rev-vdW-DF2 run on hydroxylated α-quartz SiO₂(0001) (9.7 geminal silanols/nm²), ordered monolayer of the aminosilane C16H34F3NSi (O-H* + R-SiMe2(NMe2) → O-SiMe2R* + HNMe2, R = 12,12,12-trifluorododecyl), 2.44 × 10¹⁴ molecules/cm², 2 per cell finished: number of gauche defects in the chains = 0 per cell, mean number of adsorbate–substrate bonds = 1 per molecule, mean bond length between adsorbate Si and surface O = 1.69 Å
LAK on r2SCAN geometries run on amorphous InGaZnO₄ with a low mass density of 5.24 g cm⁻³, O atom (bonded to 1 In and 2 Ga; 2.85 Å from the defect) at an O vacancy holding one H (charge +1; as H on metal; the missing O was bonded to 2 Ga and 1 Zn; nearest metals Ga at 1.8 Å, Ga at 1.9 Å, Zn at 2.6 Å, Zn at 3.0 Å and Zn at 3.2 Å) (remark: such values missed their lab check; a learned potential made the glass) finished: ¹⁷O C_Q = 6.41 MHz